With r²SCAN, we obtain for the ScAl2F9(10-10) surface in P-3m1, #164 (half a layer of F termination above AlF, 2 F and ScF) a surface energy γ of 0.86 J m⁻².
With r²SCAN, we obtain for the MgAl2Si2(10-11) surface in P-3m1, #164 (Al termination above Si) a surface energy γ of 0.71 J m⁻².
Calculations on the In2Sn2S3(221) surface in C2/c, #15 (half a layer of In4Sn4S2 termination above S) with r²SCAN+rVV10 yield a surface energy γ of 0.38 J m⁻².
With r²SCAN, we obtain for the Cu2ZnSiTe2Se2(001) surface in C2, #5 (half a layer of Zn termination above Te) a surface energy γ of 0.46 J m⁻².
With r²SCAN, we obtain for the NbPS(001) surface in Immm, #71 (S termination above Nb) a surface energy γ of 1.26 J m⁻².
Calculations on the Ca3ZnO4(112) surface in P4/mmm, #123 (CaO termination above CaZnO2) with r²SCAN yield a surface energy γ of 0.99 J m⁻².
With r²SCAN+U, we obtain for the NiNb2O6(100) surface in P42/mnm, #136 (3 O termination above NiNb2) a surface energy γ of 1.09 J m⁻².
With r²SCAN, we obtain for the ErPdTl(10-10) surface in P-62m, #189 (half a layer of ErPdTl termination above Tl) a surface energy γ of 1.16 J m⁻².
With r²SCAN, we obtain for the Ag2MgSnS4(110) surface in I-4, #82 (half a layer of AgMg termination above S) a surface energy γ of 0.55 J m⁻².
With r²SCAN, we obtain for the (001) surface of Ba(PF6)F in P-1 (ending in half a plane of F over F and F) a surface energy γ of 0.25 J m⁻².
With r²SCAN, we obtain for the UOSe(103) surface in P4/nmm, #129 (Se termination above U) a surface energy γ of 0.76 J m⁻².
With r²SCAN, we obtain for the Ca3V2O8(001) surface in C2/m, #12 (Ca termination above 3 O) a surface energy γ of 0.91 J m⁻².